DFT (r2SCAN) run on tetragonal intermetallic LaCoZnGa2 in P4/mmm finished: shear modulus = 49.4 GPa, Young's modulus = 125 GPa, Poisson ratio = 0.26, density = 6.97 g/cm³, hydrostatic bulk modulus = 87.9 GPa, universal anisotropy index = 1.9
r²SCAN+rVV10 run on orthorhombic Nb2NiS5 (niobium nickel sulfide) in Cmcm finished: states at the Fermi level = 0.14 per eV per atom
r²SCAN+rVV10 run on tetragonal AsF5 (arsenic(V) fluoride) in I4/m finished: bulk over shear modulus = 1.29, longitudinal sound speed = 3.83 km/s, transverse sound speed = 2.36 km/s, mean sound speed = 2.61 km/s, Debye temperature = 338 K, minimum lattice thermal conductivity = 0.90 W/(m K)
DFT (r2SCAN) run on tetragonal ordered Hf0.5Ti0.5CoIrAl in P-4m2 finished: volume = 14.2 Å³ per atom